DFT results

## Co (cobalt) (space group P6_3/mmc), (01-12) surface plane, 16.0 Å thick slab, relaxed (1×1) surface, cleaved between atomic layers 0.97 Å apart, Co atom 1.31 Å below the topmost atom
PBEsol results
outward displacement from the ideal bulk position: 0.04 Å
lateral displacement relative to the bulk-terminated position: 0.00 Å
QTAIM atomic charge: -0.06 e
closest Co–Co separation: 2.406 Å
atomic moment μat: 1.59 Bohr magnetons